Within HSE, the melilite-type Ba2FeGe2O7(100) surface (top layer Ba, then O and GeO, from the bulk band edges) is found to have a VBM depth below vacuum of 2.14 eV. Within r²SCAN with HSE06 band edges, the As vacancy (VAs) in cristobalite-type boron arsenate (in the growth that favours it most) (remark: further charges may be stable) is found to have a defect formation energy at the valence band maximum (q = +3) of 0.16 eV, a defect formation energy at the valence band maximum (q = +2) of 1.98 eV, a defect formation energy at the valence band maximum (q = +1) of 3.93 eV, a defect formation energy at the valence band maximum (q = 0) of 7.49 eV, a defect formation energy at the valence band maximum (q = -1) of 10.91 eV and a defect formation energy at the valence band maximum (q = -2) of 15.66 eV. S on P's site next to Si on In's site in zinc-blende InP [F-43m] was studied in HSE, where its E_bind ((S_P-Si_In)^2+ formed from S_P^+ + Si_In^+, energy cost of separating the pair) equals -0.62 eV and its E_bind ((S_P-Si_In)^+ formed from S_P^+ + Si_In^+ + e⁻, energy cost of separating the pair) equals -0.60 eV. Within r²SCAN+rVV10 with HSE06 band edges, O incorporated on the N sublattice (ON) in monoclinic C9H5N3 [P21/c] (site 4e at 0.27 0.08 0.11) (remark: further charges may be stable) is found to have a number of unpaired electrons in the +1 charge state of 0.00 and a number of unpaired electrons in the 0 charge state of 1.